Simulation summary

According to r2SCAN+rVV10, the reaction Zr-O + H2 → Zr-H + H-O of one molecule with one Zr-O bond in amorphous phase of ZrO2 (local geometry of one bond selected for a low transition state: length 2.07 Å, Zr–O–Zr angles involving it 126° and 129°, 6 O nearest neighbours at the attacked Zr, 3 Zr at the leaving O) (remark: a learned potential made the glass; other bonds change too; the attacked bond doesn't fully break) has a zero-point correction to the reaction energy (from the free gas and the empty glass) of 0.23 eV. According to DFT-HSE06, wurtzite GaN co-doped with Mg (4.17% of cation sites) and Ti (4.17% of cation sites) (σ = 0, monodomain, single SQS configuration, Ga44Mg2Ti2N48) (remark: the same calculation in r2SCAN+rVV10 missed its lab check) has a piezoelectric constant d33 of 3.0 pm/V, a piezoelectric constant d31 of -1.4 pm/V, a piezoelectric constant d15 of -2.8 pm/V and a piezoelectric constant d33,f of a clamped film (along c) of 2.20 pm/V. At the DFT-HSE06 level, an O vacancy in a stack of amorphous Al2O3 sandwiched between TiN(001) electrodes (3-fold Al-coordinated site in a-Al2O3, 3.8 Å from the electrode's outermost plane at interface 1, 8.6×10¹³ cm⁻²) (remark: one site in one model; includes a wider rearrangement of the stack; not checked against measurements) shows a formation energy at the electrode's Fermi level (against O2 molecules) of 5.74 eV, a scavenging energy to move this site's O into the electrode (negative if favourable) (on an inner site of the electrode's N, which is pushed towards the interface or into it) of 6.59 eV, a scavenging energy to move this site's O into the electrode (negative if favourable) (in a vacancy of N that the electrode already has) of 1.71 eV and an energy to move this site's O to the nearer interface (negative if favourable) of 0.69 eV. At the dielectric-dependent range-separated hybrid r2SCAN level, an adatom of Sn on free-standing monolayer SnS (puckered) (remark: such values missed their lab check) shows a transition level above valence band (0/-1) of 2.25 eV, a transition level below conduction band (0/-1) of 0.83 eV and a transition level relative to the vacuum level (0/-1) of -3.42 eV. According to HSE06 ΔSCF on r2SCAN+rVV10 geometries, amorphous InGaZnO4 with 6.9 OH per nm² (remark: its lab check passed, but had no case like this; one small patch, and a learned potential made the glass; the surface is metastable, as it has a lower form) has a core-level O 1s binding energy (interior line, about 5 Å deep, from the vacuum level, calibrated to one measured line) of 534.54 eV. According to HSE06 on r2SCAN+rVV10 geometries, a Pca2_1 HfO2 (001) slab in vacuum (6 cation layers) (1 H2O added per 26 Å² cell on each of the two surfaces, polar c axis, (+) and (−) faces those of the as-cut slab) (remark: not checked against measurements; the film left that phase as it relaxed, and what it became depends on the search; sensitive to the arrangement of H; the k-mesh can miss a band edge) has an ionisation energy (polarization's positive face) of 7.60 eV, an ionisation energy (polarization's negative face) of 7.60 eV, an electron affinity (polarization's positive face) of 1.89 eV, an electron affinity (polarization's negative face) of 1.89 eV and a calculated band gap (counting any surface states) of 5.71 eV. According to RPBE//rev-vdW-DF2, cyclopentadienyl adsorbates on tungsten (110) (lateral cell area: 1.14 nm²) (remark: not checked against measurements; a forced packing, past saturation) has a mean formation energy per adsorbate (4.4 per nm², against CH4(g) and H2(g)) of 6.68 eV. At the r2SCAN + Boltzmann transport with a constant mean free path level, hexagonal BaPt (P6_3/mmc, no. 194) (relaxed using the r2SCAN functional) (remark: this method missed its lab check; a component's sign depends on the scattering that is assumed; the bands' parts of the mean Hall coefficient nearly cancel, so unequal scattering could change even its sign) shows an ordinary weak-field Hall coefficient at 295 K (negative if electron-like) (field along a) of -5.33 ×10⁻¹⁰ m³/C, an ordinary weak-field Hall coefficient at 295 K (negative if electron-like) (field along c) of 11.2 ×10⁻¹⁰ m³/C and an ordinary weak-field Hall coefficient at 295 K (negative if electron-like) (averaged over directions) of 0.173 ×10⁻¹⁰ m³/C. Experimentally, PtSi (Pnma) has a work function of 5.4 eV (approximate mid-value of reported values). According to rev-vdW-DF2, the (110) surface of PtSi (Pnma) (outer planes as cut: Si/Si/Pt2/Si at depths of 0.0/0.4/1.0/1.5 Å, axes: 5.7 × 3.6 × 6.0 Å) (remark: not checked against measurements) has a work function of 4.87 eV. According to DFT-r2SCAN, wurtzite GaN co-doped with Zn (8.33% of cation sites) and Hf (8.33% of cation sites) ((0001) epitaxial film, 0% biaxial strain, alloy modeled by one Ga40Zn4Hf4N48 SQS) (remark: not checked against measurements) has a lattice constant a of 3.227 Å and a lattice constant c of 5.203 Å. At the DFT-PBEsol level, NiAs-type platinum monobismuthide (P6_3/mmc, no. 194) (remark: not checked against measurements) shows a squared Drude plasma energy (along a) of 55.8 eV² and a squared Drude plasma energy (along c) of 41.1 eV². According to PBEsol + Boltzmann transport, Ni2ScAl (Fm-3m) (remark: the same calculation in r2SCAN missed its lab check) has an electron mean free path at 295 K, as ρλ over the phonon-limited resistivity of 6.86 nm and a current-weighted electron mean free path at 295 K of 7.41 nm.